Calculated properties

Within r2SCAN+rVV10, the reaction 1/2 H2(g) → H(surface) on 4H polytype SiC(11-20), adsorbed H coverage 22.4 nm⁻² on the initially clean surface (1.07 nm² surface cell) (remark: this method missed its lab check on metals; a rebuilt layer, which a real surface needn't reach) is found to have a mean differential reaction energy over the range from zero to this coverage of -0.83 eV and an average ΔE of reaction over the coverage range from 18.7 per nm² to the present coverage of 0.08 eV.
gaseous ZnEt(OSiMe3) (name: ethyl(trimethylsiloxo)zinc) was studied in G0W0@ωB97X-D3(BJ)//ωB97X-D3(BJ) (remark: not checked against measurements), where its E_B of occupied level 20 (numbered from the HOMO, degenerate levels grouped) equals 28.6 eV.
Within G0W0@ωB97X-D3(BJ)//ωB97X-D3(BJ), gaseous TiCl2Br2 (name: dibromodichlorotitanium) (remark: not checked against measurements) is found to have an E_B of occupied level 7 (numbered from the HOMO, degenerate levels grouped) of 12.8 eV, an E_B of occupied level 8 (numbered from the HOMO, degenerate levels grouped) of 13.0 eV, an E_B of occupied level 9 (numbered from the HOMO, degenerate levels grouped) of 13.5 eV, an E_B of occupied level 10 (numbered from the HOMO, degenerate levels grouped) of 13.9 eV, an E_B of occupied level 11 (numbered from the HOMO, degenerate levels grouped) of 24.4 eV and an E_B of occupied level 12 (numbered from the HOMO, degenerate levels grouped) of 25.2 eV.
the fragmentation of adsorbed Si2Cl6 into adsorbed SiCl2SiCl3 and one chlorine adatom on the Si-terminated (111) face of C54 TiSi2 precovered with fluorine at an areal density of 13.2 atoms/nm² (surface cell area 1.36 nm²) was studied in harmonic transition-state theory on r2SCAN+rVV10//rev-vdW-DF2 (remark: the same calculation in rev-vdW-DF2 missed its lab check on clean surfaces' barriers; the surface itself rearranges; the layer rearranges into a lower form than its reference; the layer has a lower arrangement that the search missed; counts from the reactant's rearranged layer; the top may be too high, as its layer is in a higher form than the reactant's; the search may have missed a lower arrangement of the layer; may include a further rebuilding of the surface; the layer is metastable; the barrier may be too low, as DFT didn't follow the whole path; may be too fast, as any rise to the separated fragments isn't counted), where its log10 of the forward rate coefficient in s⁻¹ at 200 °C equals -0.4, its log10 of the forward rate coefficient in s⁻¹ at 300 °C equals 2.0 and its log10 of the forward rate coefficient in s⁻¹ at 400 °C equals 3.7.
Within PBE0-D3(BJ)/SMD//B3LYP-D4, hydrolysis of Si(GeH3)3–OH (a cluster mimicking SiGe) at the Si–O bond promoted by H3PO4(aq) (3 additional explicit H₂O, etchant at 1 mol L⁻¹, associative reaction path) (remark: this method missed its lab check) is found to have a Gibbs energy of activation at 25 °C taken as the largest increase from the reactants or any preceding minimum of 79.9 kJ mol⁻¹ and a log10 of the Eyring rate constant per bond (s⁻¹) at 25 °C and 1 M etchant of -1.2.
the gas-phase TS connecting MoOCl3 + CH3CH(CH3)OH with MoO(CH3CH(CH3)O)Cl2 + HCl by protolysis (on the doublet surface) was studied in ωB97X-D3(BJ), where its absolute value of the imaginary frequency equals 266 cm⁻¹, its sum of Hirshfeld charges on the atoms of the first reactant equals -0.01 e and its sum of atomic spin populations over the first reactant equals 0.95.
Within LAK on r2SCAN geometries, an O atom (bonded to 2 Ga and 2 Zn at 1.84 to 2.48 Å) in amorphous Ga-Zn oxide (Ga:Zn = 1:5) (defect-free, quenched sample 3) (remark: such values missed their lab check; a learned potential made the glass; the sign means little, as η is near 1) is found to have a ¹⁷O NMR quadrupolar coupling parameter C_Q of 3.69 MHz.
A surface W atom (bonded to 10 W, and to I of the adsorbate; level with the adsorbate-free surface's top heavy atom; one of 2 alike) beside reacted HI (split into I (on W) and H (on W)) on pristine W(110) (surface coverage 0.88 nm⁻²) was studied in PBEsol ΔSCF on r2SCAN+rVV10 geometries (remark: its lab check passed, but had no case like this; other products may be lower), where its E_B(W 4f7/2) (E_F = 0, calibrated to one experimental line) equals 31.18 eV and its binding energy offset of the tungsten 4f7/2 photoemission peak from the substrate's own peak equals -0.21 eV.
Within rev-vdW-DF2, the reaction Ru(tmm)(CO)3* + O* → Ru(CH2C(CH)CH2)(CO)3* + OH* on Ru(10-15) precovered with 8.9 O per nm² (1.69 nm² cell, tmm: trimethylenemethane) (remark: the layer has a lower arrangement that the search missed; the barrier may be far too high, as the path may not begin at the reactant's lowest pose; the layer rearranges into a higher form than its reference, and a lower one may exist; the search may have missed a lower arrangement of the layer) is found to have a carbon-hydrogen distance in the activated complex (bond being broken) of 1.38 Å, a forming H-O bond distance at the TS of 1.39 Å, a TS imaginary mode frequency with a frozen slab (absolute value) of 1381 cm⁻¹, a net adsorbate charge at the transition state from Bader analysis of -1.05 e and a ΔZPE‡ (forward) of -0.19 eV.
An O atom (bonded to 3 Ga; 2.58 Å from the defect) at interstitial H (charge -1; as H on metal; nearest metals Ga at 1.5 Å, Ga at 2.2 Å, Ga at 2.6 Å, Ga at 3.2 Å and Ga at 3.3 Å) in a-In-Ga-O (cation ratio In:Ga = 1:5) was studied in HSE06 on r2SCAN geometries (remark: such values missed their lab check; a learned potential made the glass; usually not the lowest form at this charge), where its ¹⁷O NMR quadrupolar coupling parameter C_Q equals -4.59 MHz.
A N_i center in VSi2 (space group P6_222) (most stable position, N coordination: 2 Si + 3 V, N source: N2(g)) was studied in PBEsol on rescaled r2SCAN geometries (remark: not checked against measurements), where its E_sol (no ZPE) equals 1.60 eV and its dissolution energy with r2SCAN zero-point correction equals 1.64 eV.
Within LAK on r2SCAN geometries, 3C-SiC:O (F-43m, [O] = 1.5×10²¹ cm⁻³, 3.12% of Si sites) (periodic dopants (q = 0, site sym. mm2), undoped r2SCAN cell, w/o SOC) (remark: not checked against measurements) is found to have a total magnetization per dopant atom of 2 μB, an O magnetic moment of 0.13 μB and a local magnetic moment on the neighbors of O of 0.81 μB.
A P_i center in Mo3Si (space group Pm-3n) (ground-state configuration, 1 Si and 3 Mo around P, matrix Si forced out of lattice positions) was studied in DFT (r2SCAN) (remark: rough, from a coarse k-mesh), where its relaxation volume ΔV_rel equals 20.5 Å³.
the gas-phase reaction Ag(iPr-amd) + H2O → Ag(OH) + HiPr-amd (iPr-amd: N,N'-diisopropylacetamidinato) was studied in transition-state theory on ωB97M(2)//PBE0-D3(BJ) (remark: not checked against measurements; the saddle lies below the separated products; the reactants first form a complex; the barrier from the reactants' complex may be much higher), where its log10(k_obs/s⁻¹) under pseudo-first-order conditions, 100 Pa co-reactant, 200 °C equals 1.8 and its log10(k_obs/s⁻¹) under pseudo-first-order conditions, 100 Pa co-reactant, 300 °C equals 2.9.
A surface In atom (bonded to 3 As, and to N of the adsorbate; 0.2 Å below the adsorbate-free surface's top heavy atom) beside the adsorbed product of the step NH3 → NH2* + H* (NH3 dissociates at a bond to H) on clean InAs(110) surface (surface coverage 0.64 nm⁻²) was studied in PBEsol ΔSCF on r2SCAN+rVV10 geometries (remark: its lab check passed, but had no case like this; the product may have lower forms), where its binding energy offset of the indium 3d5/2 photoemission peak from the substrate's own peak equals -0.24 eV.
Within HISS, a Ge dangling bond (backed by two Si and one Ge) with added NH2 near the interface of SiO2 on relaxed Si0.25Ge0.75(001) (distance from interface 1 into the Si0.25Ge0.75: 1.4 Å) (remark: one site in one model; shallow levels aren't counted; a lower structure may be missing; the passivant also bonds to other atoms; its depth differs with its charge) is found to have a stable charge state q for E_F anywhere in the Si0.25Ge0.75 band gap of 0.00 e.
An O atom (bonded to 1 In and 2 Ga; 3.23 Å from the defect) at interstitial H (charge -1; as a hydroxyl; nearest metals In at 2.6 Å, In at 2.6 Å, In at 2.6 Å, Ga at 2.8 Å and In at 2.9 Å) in amorphous In-Ga oxide (In:Ga = 2:1) was studied in HSE06 on r2SCAN geometries (remark: such values missed their lab check; a learned potential made the glass; it may ionize in a larger cell; metals trap two of the electrons, and in HSE06 such forms are almost never as stable as charge +1), where its ¹⁷O NMR quadrupolar coupling parameter C_Q equals 5.13 MHz.
Ge(111), with one H on each top Ge atom, after adsorbing 6.4 H per nm² (1.25 nm² cell) was studied in r2SCAN+rVV10 (remark: a rebuilt layer, which a real surface needn't reach; this method missed its lab check on level shifts), where its highest occupied state of the slab's upper half relative to the vacuum level equals -4.59 eV and its lowest unoccupied eigenvalue of the upper half of the slab, aligned to the vacuum level equals -3.65 eV.
Within DFT (r2SCAN), a B_N-Mg_B pair in hexagonal BN (at the measured lattice, charge +3, atom: B with 3 N at 1.47 to 1.55 Å, part of the defect) is found to have a ground-state q_Bader(B) of 2.19 e and a defect-induced change in the Bader charge on boron of -0.03 e.
the gas-phase ligand exchange RhF6 + BCl3 → RhClF5 + BCl2F was studied in ωB97M-V//ωB97X-D3(BJ), where its Eckart tunneling correction factor for the highest transition state at 100 °C equals 1, its Eckart tunneling correction factor for the highest transition state at 200 °C equals 1, its Eckart tunneling correction factor for the highest transition state at 300 °C equals 1 and its Eckart tunneling correction factor for the highest transition state at 400 °C equals 1.
the reaction ZrCp2Cl2* + Al(CH3)2* → ZrCp2Cl* + Al(CH3)2Cl* on Al-terminated D023-ZrAl3(110) was studied in harmonic transition-state theory on RPBE//rev-vdW-DF2 (remark: only an estimate, as no saddle converged), where its log10 of the forward rate constant in s⁻¹ at 200 °C, per site at unit coverages equals 5.2, its log10 of the forward rate constant in s⁻¹ at 300 °C, per site at unit coverages equals 6.4, its log10 of the forward rate constant in s⁻¹ at 400 °C, per site at unit coverages equals 7.3 and its log10 of the reverse rate constant in s⁻¹ at 300 °C, per site at unit coverages equals 4.9.
the reaction Rh(Cp)* + O* → Rh(cyclo[CCHCHCHCH])* + OH* on Rh(100) was studied in harmonic transition-state theory on r2SCAN+rVV10//rev-vdW-DF2 (remark: the same calculation in rev-vdW-DF2 missed its lab check on barriers), where its log10 of the forward rate constant in s⁻¹ at 200 °C, per site at unit coverages equals -2.2, its log10 of the forward rate constant in s⁻¹ at 300 °C, per site at unit coverages equals 0.2 and its log10 of the forward rate constant in s⁻¹ at 400 °C, per site at unit coverages equals 2.0.
C on O's site with added H near the interface of amorphous Al2O3 on bixbyite In2O3(001) (0.4 Å into the amorphous Al2O3 from interface 1) was studied in DFT (r2SCAN) (remark: one site in one model; includes a wider rearrangement of the stack; the defect moves or rebonds away from this site; not checked against measurements), where its dissociation energy for release of a free H atom, defect charge q = +4 in both initial and final states equals 1.85 eV.
Within r2SCAN ΔSCF on r2SCAN+rVV10 geometries, an Al atom (bonded to 2 C and Cl, and to O of the surface) of intact adsorbed AlMe2Cl on bare monoclinic-phase HfO2 (001) substrate (surface coverage 0.95 nm⁻²) (remark: its lab check passed, but had no case like this; the surface is metastable, as it has a lower form; its calibration, in a metal, may not carry over; a bond of the surface opens) is found to have an E_B(Al 2p3/2) (adsorbate-free surface E_vac = 0, calibrated to one experimental line) of 78.61 eV.
Within hybrid DFT (HSE06), a W_In-Zn_Ga pair in ZnGaInO4 (space group P2/m) (Ga and Zn ordered in rows, charge +1, spin 1/2, on the In site with 6 O at a mean 2.19 Å, about C1 symmetry, nucleus: In with 6 O at 2.14 to 2.31 Å, 3.34 Å from the atom with the most spin, mean of 2 alike) (remark: the isotropic part lacks core polarization) is found to have an indium-115 isotropic HFC constant of 338 MHz and an axial hyperfine parameter b for indium-115 (with A∥ = a + 2b) of 5.09 MHz.
a Si dangling bond (backed by two Si and one Ge) with Sb in place of the Si near the interface of SiO2 on Si0.5Ge0.5(001) strained to Si (0.8 Å into the Si0.5Ge0.5 from interface 2) was studied in HISS (remark: one site in one model; not checked against measurements), where its passivation reaction energy (negative if exothermic) exchanging atoms with rhombohedral Sb and Si (Fermi level at mid-gap of Si0.5Ge0.5) equals -1.15 eV.
Ni_6 on fully CH3-terminated Si(111) (one CH3 on each top Si atom) was studied in r2SCAN+rVV10 (remark: this method missed its lab check; reactions weren't searched for, so a lower one may exist), where its energy of the surface-bond-breaking configuration relative to the lowest-energy intact configuration equals 0.84 eV.
Within optB86b-vdW on r2SCAN geometries, vacancy-mediated migration of K in RuSi (space group Pm-3m) (on the Ru sublattice, in a pair with one Ru vacancy) (remark: the same calculation in r2SCAN missed its lab check; may not be converged with the cell's size; an upper bound) is found to have a Q at fixed vacancy concentration of 2.75 eV.
A Pd_Ti center in rutile TiO2 (space group P4_2/mnm) (net magnetization 0 μB (q = 0), 1 μB (q = -1)) was studied in r2SCAN + one-dimensional multiphonon theory with HSE06 coupling (remark: depends on the cell's size; from an extrapolated curve; such values missed their lab check badly, and real capture can be far faster), where its direct multiphonon electron capture cross-section at 300 K, charge state 0 equals 2.5e-16 cm².
the wet-etch step in which aqueous OH⁻ and N(CH3)4⁺ together break the Si-Ge bond of the SiGe model SiH(GeH3)2-GeH3 (associative mechanism, 3 additional explicit waters, preformed etchant complex at 1 mol/L) was studied in r2SCAN-D4/SMD//B3LYP-D4 (remark: this method missed its lab check; the change with temperature is unreliable; ωB97M-V's barriers for Ge and SiGe are far above those from measured etch rates), where its log10 of the pseudo-first-order Eyring rate constant per bond in s⁻¹ at 80 °C and 1 mol/L preassociated etchant equals 3.6.
Within DFT (r2SCAN), Mn at the coincidence interface of Mo(110) with N-terminated WC-type TaN(0001) (one solute atom per 1.05 nm², matched at 15:14 surface cells, rotated by 0.4°, TaN strained by 1.4% and -0.7%) (remark: this method missed its lab check; an idealized interface, with no sites tried inside the TaN; the fracture surfaces are metastable) is found to have a Rice-Wang embrittlement energy per solute atom, signed negative for embrittlers and positive for cohesion enhancers, solute ending up on the TaN fracture surface of -1.65 eV and a change in ideal work of separation per unit area on solute segregation, solute remaining on the TaN surface of -0.25 J/m².
The etch step (*CH2)(*O)2SiF + CH3F(g) → (*CH2)(*O)SiF2 + *OCH3 (CH3F breaking the Si-O back bond; CH2 in place of one of the site's O neighbours) on α-cristobalite SiO2(101) with 4.9 single silanols per nm² (1.63 nm² cell) was studied in HSE06-D3(BJ)//r2SCAN+rVV10 with a ωB97M-V cluster correction (remark: not checked against measurements), where its reactant adsorption energy (negative if bound) equals -0.40 eV and its relative energy of the product (separated reactants = 0) equals 0.88 eV.